crystal & case & functional & remark & result \\
\hline
InAs (F-43m) with Se replacing 3.7% of the As atoms (6.6×10²⁰ cm⁻³) & ordered neutral dopants, r2SCAN+rVV10 lattice parameters of the pristine host, spin-orbit coupling neglected & LAK on r²SCAN geometries & the same calculation in HSE06 missed its lab check & absorption-edge blueshift of the pristine host in the rigid-band approximation (RBA) at equivalent electron doping 1.333 eV; rigid-band electron optical effective mass of the undoped host at equal carrier density 0.253 m0; ħω_p (unscreened, undoped host in the RBA, equal electron density) 1.89 eV \\
Fd-3m germanium host with aluminum impurities at 3.12% occupancy of the Ge site (1.4×10²¹ cm⁻³) & periodic neutral impurities, r2SCAN lattice of the undoped host, spin-orbit coupling neglected, conduction band minimum taken at the L point & r2SCAN & the same calculation in HSE06 missed its lab check & optical band gap widening of the undoped host with the same number of holes in the rigid-band model 0.923 eV; hole optical mass from rigid-band filling of the pure host to the same carrier concentration 0.316 m0; unscreened plasmon energy of the undoped host at matched hole density in the rigid-band approximation (RBA) 2.44 eV \\
InP (F-43m) with Cd on 1.56% of the In sites (3.1×10²⁰ cm⁻³) & periodic array of neutral dopants, at the undoped r2SCAN+rVV10 lattice, no spin-orbit coupling & r2SCAN & the same calculation in HSE06 missed its lab check & increase in the optical gap ΔEg,opt 0.187 eV; free-hole optical mass m_opt 0.515 m0; unscreened plasma frequency 0.906 eV \\
SnO2:Cl (P42/mnm, 3.12% of the O sublattice, [Cl] = 1.7×10²¹ cm⁻³) & neutral dopant superlattice, r2SCAN cell parameters of the undoped host, mm2 (C2v) symmetry at the dopant, SOC excluded & HSE06 on r²SCAN geometries & this method missed its lab check; another form is close in energy, and other methods may prefer it & absorption-edge blueshift of the pristine host in the rigid-band approximation (RBA) at equivalent electron doping 1.856 eV; rigid-band electron optical effective mass of the undoped host at equal carrier density 0.430 m0; ħω_p (unscreened, undoped host in the RBA, equal electron density) 2.35 eV \\
Te-doped Ge (Fd-3m, 8.1×10²⁰ cm⁻³, 1.85 at.% substitutional Te) & periodic neutral impurities, r2SCAN lattice of the undoped host, spin-orbit coupling neglected, conduction band minimum taken at the L point & LAK on r²SCAN geometries & the same calculation in HSE06 missed its lab check & absorption-edge blueshift of the pristine host in the rigid-band approximation (RBA) at equivalent electron doping 0.532 eV; rigid-band electron optical effective mass of the undoped host at equal carrier density 0.225 m0; ħω_p (unscreened, undoped host in the RBA, equal electron density) 3.15 eV \\
In-substituted ZnO (P63mc, Zn-site dopant fraction 1.39%, dopant density 5.9×10²⁰ cm⁻³) & periodic dopants in charge state q = 0, undoped lattice parameters from r2SCAN, w/o SOC & LAK on r²SCAN geometries & the same calculation in HSE06 missed its lab check & absorption-edge blueshift of the pristine host in the rigid-band approximation (RBA) at equivalent electron doping 0.923 eV; rigid-band electron optical effective mass of the undoped host at equal carrier density 0.398 m0; ħω_p (unscreened, undoped host in the RBA, equal electron density) 1.43 eV \\
Ga-doped Ge (Fd-3m, 8.1×10²⁰ cm⁻³, 1.85 at.% substitutional Ga) & periodic neutral impurities, r2SCAN lattice of the undoped host, spin-orbit coupling neglected, conduction band minimum taken at the L point & TASK on r²SCAN geometries & the same calculation in HSE06 missed its lab check & increase in the optical gap ΔEg,opt 0.688 eV; free-hole optical mass m_opt 0.274 m0; unscreened plasma frequency 2.02 eV \\
GaAs (F-43m) with Zn on 3.12% of the Ga sites (6.9×10²⁰ cm⁻³) & periodic array of neutral dopants, at the undoped r2SCAN lattice, no spin-orbit coupling & TASK on r²SCAN geometries & the same calculation in HSE06 missed its lab check & increase in the optical gap ΔEg,opt 0.387 eV; free-hole optical mass m_opt 0.403 m0; unscreened plasma frequency 1.53 eV \\
GaAs (F-43m) with C replacing 1.56% of the As atoms (3.4×10²⁰ cm⁻³) & periodic dopants in charge state q = 0, undoped lattice parameters from r2SCAN, w/o SOC & TASK on r²SCAN geometries & the same calculation in HSE06 missed its lab check & optical band gap widening of the undoped host with the same number of holes in the rigid-band model 0.284 eV; hole optical mass from rigid-band filling of the pure host to the same carrier concentration 0.385 m0; unscreened plasmon energy of the undoped host at matched hole density in the rigid-band approximation (RBA) 1.11 eV \\
R3m InGaZnO4 with 25% of the Ga atoms replaced by Ti (3.1×10²¹ cm⁻³) & periodically doped crystal, Ga and Zn segregated by layer, neutral dopants, cell held at the pristine r2SCAN size and shape, no spin-orbit interaction & LAK on r²SCAN geometries & the same calculation in HSE06 missed its lab check; dopant states pin the Fermi level, so the carrier count is an estimate & absorption-edge blueshift of the pristine host in the rigid-band approximation (RBA) at equivalent electron doping 1.551 eV; rigid-band electron optical effective mass of the undoped host at equal carrier density 0.552 m0; ħω_p (unscreened, undoped host in the RBA, equal electron density) 2.16 eV \\
InP (F-43m) with C replacing 3.7% of the P atoms (7.3×10²⁰ cm⁻³) & ordered neutral dopants, r2SCAN+rVV10 lattice parameters of the pristine host, spin-orbit coupling neglected & r2SCAN & the same calculation in HSE06 missed its lab check & increase in the optical gap ΔEg,opt 0.204 eV; free-hole optical mass m_opt 0.531 m0; unscreened plasma frequency 1.37 eV \\
GaAs (F-43m) with Mg replacing 3.7% of the Ga atoms (8.1×10²⁰ cm⁻³) & periodic dopants in charge state q = 0, undoped lattice parameters from r2SCAN, w/o SOC & r2SCAN & the same calculation in HSE06 missed its lab check & increase in the optical gap ΔEg,opt 0.456 eV; free-hole optical mass m_opt 0.439 m0; unscreened plasma frequency 1.60 eV \\